Relaxed structures from a DFT study of Ga on P's site at the In core of the 30° Shockley partial in InP (F-43m)

They can include metastable forms and reference structures, such as a clean host or a free molecule. Learned potentials proposed many of the starting structures, and made any amorphous part.

The defect in the dipole's cell (GaIn288P287), relaxed in r2SCAN:
576
Lattice="22.3452 -20.4671 0.9988 21.172 20.4671 -0.9253 0 0 16.707" pbc="T T T"
P 13.015 9.763 -0.389
P 27.509 9.786 -0.255
In 15.431 10.635 -0.274
In 29.906 10.64 -0.345
P 15.465 13.197 -0.259
P 17.894 6.387 -0.226
P 25.139 6.374 -0.191
In 20.309 7.23 -0.19
In 27.537 7.234 -0.245
P 20.282 9.784 -0.209
In 22.692 10.631 -0.202
P 22.698 13.187 -0.166
In 17.886 14.04 -0.175
In 25.1 14.041 -0.2
In 25.208 3.819 -0.124
P 17.988 16.599 -0.075
P 25.132 16.595 -0.118
In 20.4 17.469 -0.057
In 15.861 0.44 0.035
In 22.946 0.411 0.026
P 13.522 -0.481 0.14
In 13.548 -3.034 0.292
In 27.952 -3.002 0.255
P 32.978 -3.762 0.435
In 11.175 -6.566 0.483
In 32.969 -6.338 0.485
P 11.226 -4.051 0.493
P 8.737 -7.286 0.617
In 6.348 -3.004 0.737
In 35.415 -2.958 0.838
P 6.391 -0.442 0.87
In 4.057 0.472 0.987
P 42.947 -0.436 1.088
In 40.549 0.426 1.147
P 35.603 -0.395 1.229
P 4.408 3.005 1.241
In 6.861 3.838 1.302
P 6.922 6.392 1.419
In 35.921 3.904 1.522
P 9.974 -0.637 1.631
P 35.967 6.45 1.559
In 9.363 7.21 1.617
P 11.894 2.918 1.718
P 33.518 3.128 1.694
In 31.134 7.301 1.717
P 31.128 9.843 1.734
In 11.803 10.663 1.671
In 14.306 3.818 1.848
P 14.25 6.369 1.772
P 28.751 6.409 1.842
P 16.656 9.784 1.822
In 26.305 10.636 1.841
In 28.801 3.853 1.922
P 21.522 6.377 1.905
In 16.669 7.227 1.853
In 23.931 7.226 1.897
P 23.902 9.782 1.883
In 19.073 10.632 1.881
P 19.095 13.189 1.915
P 26.303 13.19 1.873
In 21.506 14.045 1.933
P 31.253 -0.459 2.014
P 19.183 2.974 1.956
P 26.414 2.974 1.973
In 21.593 3.822 1.974
P 21.578 16.603 2.026
In 23.984 17.472 1.998
P 24.158 -0.442 2.126
In 12.244 0.41 2.144
In 19.351 0.426 2.136
In 26.553 0.417 2.103
In 21.938 -16.616 2.243
P 16.95 -0.43 2.184
P 19.529 -17.481 2.289
P 22.006 -14.059 2.331
In 24.424 -13.207 2.338
In 21.993 -6.393 2.34
P 21.907 -3.839 2.27
In 17.1 -2.982 2.297
In 24.317 -2.996 2.284
In 33.5 0.652 2.32
In 17.202 -13.185 2.396
P 17.2 -10.634 2.425
P 24.446 -10.649 2.37
In 19.611 -9.791 2.375
In 26.87 -9.804 2.414
P 19.579 -7.237 2.358
P 26.856 -7.246 2.385
In 14.751 -6.401 2.446
P 14.706 -3.846 2.407
P 29.22 -3.839 2.366
In 31.651 -2.977 2.42
In 29.285 -6.399 2.454
In 9.963 -3.1 2.475
P 31.729 -10.685 2.561
In 12.372 -9.81 2.567
P 12.355 -7.263 2.609
P 34.168 -7.234 2.614
In 7.532 -6.436 2.714
In 36.598 -6.406 2.821
P 7.562 -3.885 2.773
In 7.821 0.433 2.801
P 36.667 -3.841 2.916
In 39.108 -3.018 3.009
P 2.972 -0.435 3.095
In 0.583 0.438 3.147
P 39.359 -0.46 3.219
In 36.967 0.372 3.306
P 8.135 2.931 3.375
P 37.097 2.958 3.559
In 10.593 3.726 3.744
P 10.585 6.307 3.729
In 34.77 7.28 3.663
In 32.369 3.987 3.813
P 32.343 6.515 3.8
In 13.004 7.206 3.838
P 13.01 9.776 3.779
In 29.92 10.666 3.835
In 27.541 7.257 3.928
P 27.518 9.809 3.923
In 15.432 10.631 3.901
P 15.461 13.193 3.921
P 15.531 2.959 3.971
P 30.028 2.973 3.978
In 17.954 3.816 4.03
P 17.889 6.371 3.953
P 25.145 6.385 3.986
In 20.306 7.223 3.989
P 20.288 9.78 3.969
In 22.698 10.635 3.975
P 22.717 13.194 4.01
In 17.882 14.035 4.005
In 25.123 14.056 3.977
In 30.121 0.388 4.142
P 22.809 2.974 4.073
In 25.207 3.829 4.051
P 17.954 16.595 4.101
P 25.199 16.617 4.056
In 20.37 17.461 4.119
P 27.732 -0.453 4.217
P 20.579 -0.436 4.216
In 15.665 0.419 4.237
In 22.971 0.422 4.207
P 23.132 -17.472 4.328
In 25.554 -16.608 4.336
In 18.318 -16.624 4.385
P 25.63 -14.052 4.431
In 20.8 -13.205 4.425
P 23.207 -7.241 4.435
In 18.376 -6.394 4.449
P 18.306 -3.841 4.381
P 25.552 -3.846 4.382
In 20.705 -2.988 4.351
In 27.976 -3.004 4.427
P 13.223 -0.437 4.369
P 18.39 -14.062 4.468
In 28.057 -13.204 4.499
P 20.813 -10.646 4.46
P 28.093 -10.643 4.516
In 16.001 -9.794 4.524
In 23.231 -9.798 4.455
P 15.972 -7.245 4.518
In 25.63 -6.403 4.463
In 13.475 -2.985 4.474
P 13.599 -10.647 4.621
In 30.525 -9.794 4.631
P 30.534 -7.222 4.57
P 32.99 -3.737 4.555
In 11.111 -6.352 4.67
In 32.96 -6.324 4.67
P 11.057 -3.764 4.687
P 8.731 -7.251 4.797
In 6.44 -2.998 4.904
In 35.454 -2.997 5.015
P 6.734 -0.438 4.995
In 4.287 0.431 5.133
In 33.586 0.648 5.133
P 42.887 -0.445 5.279
In 40.501 0.426 5.345
P 35.834 -0.479 5.445
P 4.445 2.985 5.407
In 6.884 3.821 5.46
P 6.933 6.381 5.583
In 35.956 3.904 5.659
P 35.98 6.45 5.733
In 9.367 7.209 5.787
In 11.8 10.668 5.846
P 11.841 2.882 5.924
P 33.57 3.103 5.869
P 14.236 6.342 5.942
In 31.132 7.305 5.901
P 31.126 9.845 5.915
In 14.276 3.784 6.031
In 28.802 3.851 6.032
P 28.75 6.407 6.006
In 16.657 7.214 6.027
P 16.652 9.773 5.996
In 26.302 10.632 6.02
P 19.187 2.975 6.133
P 26.416 2.973 6.142
P 21.523 6.378 6.084
In 23.93 7.227 6.073
P 23.899 9.781 6.062
In 19.069 10.625 6.054
P 19.098 13.184 6.087
P 26.296 13.184 6.059
In 21.509 14.043 6.103
P 31.474 -0.377 6.224
In 21.596 3.824 6.152
P 21.589 16.603 6.181
In 23.992 17.481 6.151
P 16.969 -0.439 6.286
P 24.156 -0.441 6.315
In 19.363 0.426 6.277
In 26.55 0.418 6.293
In 21.927 -16.612 6.42
P 21.912 -3.837 6.448
P 19.517 -17.481 6.46
P 22.002 -14.055 6.507
In 24.419 -13.194 6.516
P 24.448 -10.638 6.546
P 19.58 -7.235 6.541
In 21.994 -6.392 6.52
P 14.705 -3.855 6.535
P 29.254 -3.813 6.531
In 17.098 -2.989 6.458
In 24.324 -2.996 6.451
In 17.212 -13.182 6.567
P 17.203 -10.631 6.608
In 19.614 -9.788 6.553
In 26.875 -9.792 6.598
P 26.868 -7.232 6.563
In 14.756 -6.408 6.604
In 29.299 -6.379 6.644
In 31.686 -2.925 6.571
In 12.103 0.402 6.564
P 31.73 -10.686 6.739
In 12.371 -9.813 6.698
P 12.357 -7.268 6.697
P 34.161 -7.226 6.788
In 7.525 -6.449 6.908
In 9.927 -3.099 6.918
In 36.597 -6.423 7.012
P 7.53 -3.903 6.998
P 36.658 -3.861 7.113
In 39.095 -3.017 7.199
P 2.997 -0.424 7.187
In 7.679 0.448 7.228
In 0.598 0.438 7.276
P 39.345 -0.458 7.443
In 36.976 0.447 7.521
P 8.089 2.963 7.576
P 9.931 -0.628 7.742
P 37.115 3.002 7.732
In 34.767 7.304 7.824
In 10.561 3.742 7.94
In 32.354 3.938 7.936
P 10.575 6.315 7.907
P 13.016 9.757 7.937
P 32.358 6.478 7.968
In 13.002 7.197 8.005
In 29.906 10.641 8.018
P 15.555 2.97 8.145
P 29.996 3.034 8.136
P 17.892 6.388 8.13
In 27.537 7.234 8.101
P 20.281 9.785 8.149
P 27.508 9.786 8.1
In 15.432 10.627 8.076
P 15.468 13.187 8.104
In 30.166 0.49 8.245
In 17.965 3.838 8.202
In 25.208 3.822 8.224
P 25.138 6.377 8.164
In 20.307 7.231 8.166
In 22.691 10.632 8.153
P 22.698 13.188 8.19
In 17.887 14.037 8.177
In 25.1 14.041 8.156
P 25.133 16.595 8.237
P 22.807 2.968 8.251
P 17.997 16.597 8.257
In 20.407 17.467 8.284
P 20.541 -0.431 8.4
P 27.798 -0.44 8.369
In 15.859 0.44 8.391
In 22.948 0.414 8.391
P 23.137 -17.473 8.494
In 25.562 -16.611 8.495
P 25.554 -3.837 8.545
In 20.7 -2.983 8.527
P 13.521 -0.481 8.494
In 18.348 -16.612 8.566
P 18.397 -14.055 8.644
P 25.632 -14.055 8.596
In 20.807 -13.2 8.604
P 20.819 -10.644 8.636
In 23.235 -9.794 8.634
P 23.214 -7.238 8.611
In 18.365 -6.386 8.627
In 25.637 -6.395 8.642
P 18.292 -3.831 8.56
In 13.547 -3.034 8.648
In 27.978 -3.002 8.591
In 28.062 -13.217 8.668
P 28.093 -10.654 8.692
In 15.988 -9.785 8.699
P 15.955 -7.232 8.698
P 32.945 -3.744 8.696
P 13.574 -10.613 8.795
In 30.524 -9.798 8.813
P 30.531 -7.227 8.752
In 11.174 -6.565 8.838
P 11.225 -4.051 8.849
In 32.96 -6.331 8.865
P 8.736 -7.285 8.976
In 6.348 -3.004 9.092
In 35.395 -3.045 9.207
P 6.392 -0.442 9.225
In 4.057 0.47 9.344
P 42.948 -0.438 9.455
In 40.551 0.425 9.53
P 35.705 -0.462 9.567
P 4.405 3.002 9.595
In 6.859 3.832 9.655
In 35.982 3.93 9.829
P 6.919 6.384 9.773
In 33.518 0.655 9.926
P 35.974 6.466 9.896
P 9.974 -0.638 9.985
P 33.565 3.149 10.046
In 9.359 7.203 9.97
In 11.807 10.646 10.004
P 11.892 2.918 10.071
P 14.244 6.374 10.12
In 31.144 7.284 10.07
P 31.132 9.828 10.091
In 14.303 3.822 10.2
In 28.793 3.857 10.23
P 28.754 6.409 10.187
In 16.664 7.231 10.208
P 16.649 9.787 10.18
P 23.899 9.783 10.238
In 19.065 10.635 10.235
In 26.303 10.635 10.195
P 26.302 13.189 10.229
P 19.181 2.975 10.311
P 26.416 2.967 10.317
In 21.591 3.824 10.328
P 21.52 6.378 10.261
In 23.927 7.228 10.25
P 19.089 13.193 10.272
In 21.501 14.045 10.287
P 31.328 -0.413 10.377
P 21.574 16.604 10.377
In 23.98 17.47 10.352
P 16.947 -0.429 10.54
P 24.19 -0.441 10.476
In 12.243 0.411 10.497
In 19.347 0.427 10.491
In 26.594 0.412 10.452
P 19.532 -17.48 10.642
In 21.943 -16.615 10.597
P 21.926 -3.834 10.617
In 24.343 -2.997 10.629
P 22.006 -14.058 10.685
In 17.215 -13.178 10.741
In 24.424 -13.206 10.692
P 24.445 -10.648 10.723
In 19.615 -9.786 10.726
P 19.584 -7.233 10.71
P 26.863 -7.24 10.738
In 21.999 -6.389 10.692
P 29.225 -3.818 10.68
In 17.101 -2.981 10.653
P 17.203 -10.628 10.775
In 26.869 -9.799 10.772
In 14.751 -6.402 10.8
In 29.296 -6.382 10.833
P 14.706 -3.847 10.761
In 9.962 -3.1 10.831
In 31.687 -2.978 10.802
P 31.727 -10.698 10.919
In 12.373 -9.814 10.918
P 12.355 -7.267 10.962
P 34.165 -7.277 10.955
In 7.53 -6.434 11.07
P 7.56 -3.884 11.13
In 36.574 -6.401 11.176
In 7.822 0.432 11.155
P 36.696 -3.839 11.275
In 39.111 -3.025 11.338
P 2.972 -0.438 11.452
In 0.583 0.434 11.51
P 39.297 -0.451 11.583
In 36.933 0.48 11.682
P 8.134 2.928 11.728
P 37.108 3.029 11.909
In 34.778 7.272 12.013
In 10.592 3.726 12.098
P 10.584 6.305 12.083
P 32.36 6.469 12.149
P 13.003 9.773 12.131
In 32.326 3.936 12.161
In 13.002 7.21 12.191
In 29.92 10.663 12.186
P 15.527 2.965 12.325
P 29.983 3.011 12.329
P 17.885 6.374 12.308
P 25.144 6.383 12.337
In 20.301 7.226 12.344
In 27.54 7.251 12.278
P 20.282 9.783 12.324
P 27.518 9.804 12.274
In 15.419 10.644 12.257
In 22.693 10.636 12.33
P 15.446 13.206 12.28
In 25.119 14.055 12.331
P 22.811 2.97 12.422
In 17.951 3.819 12.384
In 25.208 3.828 12.397
P 22.712 13.195 12.365
In 17.866 14.047 12.357
P 25.193 16.616 12.412
In 22.977 0.417 12.549
In 30.16 0.466 12.501
P 17.949 16.608 12.451
In 20.365 17.46 12.471
P 27.791 -0.455 12.562
P 20.583 -0.438 12.564
In 15.662 0.423 12.591
P 23.127 -17.477 12.685
In 18.351 -16.603 12.741
In 25.549 -16.616 12.691
P 18.315 -3.841 12.733
P 25.568 -3.838 12.732
In 20.717 -2.99 12.7
P 13.221 -0.436 12.722
P 25.619 -14.064 12.785
P 18.393 -14.046 12.822
In 20.806 -13.196 12.779
P 20.815 -10.64 12.813
In 23.233 -9.793 12.808
P 23.21 -7.237 12.788
In 18.378 -6.394 12.801
In 25.636 -6.398 12.816
In 13.475 -2.985 12.828
In 28.009 -3.021 12.774
In 28.045 -13.221 12.852
P 28.074 -10.669 12.869
In 16.001 -9.797 12.876
P 30.529 -7.265 12.921
P 15.973 -7.247 12.87
Ga 33.002 -3.723 12.866
P 13.598 -10.656 12.972
In 30.5 -9.81 12.983
In 11.112 -6.355 13.024
In 32.958 -6.282 13.017
P 11.057 -3.766 13.041
P 8.731 -7.254 13.149
In 6.435 -2.997 13.26
P 6.736 -0.439 13.349
In 35.392 -3.007 13.388
In 4.29 0.429 13.488
P 42.864 -0.443 13.632
In 40.474 0.43 13.7
P 35.753 -0.412 13.776
P 4.444 2.981 13.762
In 6.884 3.817 13.814
P 6.931 6.375 13.935
In 35.975 3.918 14.037
P 35.973 6.459 14.096
In 9.364 7.207 14.141
P 33.558 3.136 14.242
In 31.136 7.292 14.246
In 11.806 10.658 14.215
In 33.541 0.629 14.251
P 11.841 2.884 14.279
P 14.231 6.352 14.302
P 16.645 9.779 14.35
P 31.129 9.834 14.259
In 14.275 3.792 14.388
In 28.778 3.862 14.422
P 21.523 6.376 14.435
P 28.747 6.412 14.361
In 16.653 7.22 14.382
In 23.93 7.225 14.426
P 23.898 9.779 14.413
In 19.063 10.631 14.408
In 26.302 10.629 14.372
P 19.09 13.19 14.438
P 26.296 13.181 14.411
P 19.189 2.974 14.483
P 26.403 2.967 14.492
In 21.598 3.822 14.502
In 21.502 14.046 14.457
P 21.578 16.605 14.54
In 23.984 17.48 14.507
P 16.969 -0.439 14.636
P 31.334 -0.43 14.635
In 19.364 0.425 14.625
In 26.553 0.409 14.625
P 24.158 -0.447 14.656
P 19.512 -17.479 14.823
In 21.926 -16.613 14.778
P 21.92 -3.838 14.802
In 17.1 -2.989 14.807
In 24.336 -3.001 14.805
P 21.998 -14.056 14.863
In 17.211 -13.179 14.927
In 24.414 -13.198 14.87
P 24.441 -10.644 14.901
In 19.613 -9.788 14.908
In 26.866 -9.799 14.947
P 19.58 -7.235 14.895
P 26.86 -7.242 14.917
In 21.995 -6.393 14.873
P 14.707 -3.857 14.886
P 29.202 -3.82 14.926
In 31.692 -3.053 14.916
In 12.104 0.404 14.918
P 17.201 -10.629 14.963
P 12.358 -7.274 15.049
In 14.757 -6.41 14.957
In 29.294 -6.383 14.971
P 31.73 -10.695 15.088
In 12.373 -9.82 15.053
P 34.165 -7.264 15.141
In 7.524 -6.449 15.259
In 9.926 -3.099 15.27
In 36.57 -6.389 15.364
P 7.529 -3.903 15.35
P 36.684 -3.821 15.476
P 2.995 -0.424 15.537
In 39.101 -3.012 15.565
In 0.597 0.437 15.62
In 7.681 0.449 15.582
P 39.288 -0.442 15.787
In 36.918 0.487 15.915
P 8.091 2.964 15.931
P 9.932 -0.628 16.095
P 37.104 3.034 16.119
In 34.761 7.299 16.2
In 10.562 3.744 16.295
P 10.576 6.318 16.262
P 32.347 6.486 16.322
In 32.323 3.948 16.351
In 13.002 7.202 16.375
P 15.557 2.97 16.498
P 29.969 3.034 16.514
P 22.806 2.965 16.603
In 17.967 3.836 16.554
P 20.539 -0.433 16.748
P 27.738 -0.445 16.728
In 30.097 0.488 16.66
P 23.137 -17.474 16.849
In 25.561 -16.612 16.848
In 18.341 -16.603 16.93
P 25.632 -14.056 16.95
P 18.291 -3.833 16.911
P 25.533 -3.844 16.924
In 20.699 -2.985 16.877
P 18.394 -14.048 17.004
In 20.805 -13.198 16.96
In 28.063 -13.218 17.018
P 28.093 -10.655 17.042
P 20.816 -10.643 16.992
In 23.232 -9.797 16.988
P 23.208 -7.242 16.967
In 18.364 -6.388 16.98
In 25.63 -6.4 16.99
In 15.986 -9.787 17.057
P 15.954 -7.233 17.052
P 30.533 -7.227 17.094
P 13.573 -10.617 17.153
In 30.524 -9.796 17.152
